Calculated properties

- CpNi(allyl)/Al(CH₃)₃/H₂ thermal ALD of NiAl on Al-terminated NiAl(100), doses: 10 Pa for 2 s then 100 Pa for 10 s then 100 Pa for 10 s, with 5 s purges: a mean-field microkinetic model on r2SCAN+rVV10//rev-vdW-DF2 (worse than guessing on published processes) (remark: this model missed its lab check; growth from the precursor alone may be false; the precursor already loosens a ligand as it lands; the model has no sink for the precursor's carbon, so any that stays limits growth; saturation is unsure, as dense layers rebuild the surface; growth, off the film's composition, with solid C favoured; the co-reactant alone keeps depositing its own metal; not yet steady) net growth per cycle (GPC) of Al at 300 °C 0.61 atoms/nm², net growth per cycle (GPC) of Ni at 300 °C 0.31 atoms/nm²
- thermal ALD Ni₂Al₃ film deposited on the Al-terminated Ni₂Al₃(10-11) substrate by dosing Ni(PF₃)₄ before Al(CH₃CH(CH₂)CH₃)3 in each cycle, doses: 10 Pa for 2 s then 100 Pa for 10 s, with 5 s purges: a mean-field microkinetic model on optB88-vdW//rev-vdW-DF2 (worse than guessing on published processes) (remark: this model missed its lab check; the cycles deposit an excess of the co-reactant's metal; the co-reactant alone keeps depositing its own metal; not yet steady) net growth per cycle (GPC) of Al at 100 °C 38 atoms/nm², net growth per cycle (GPC) of Ni at 100 °C 0.00 atoms/nm²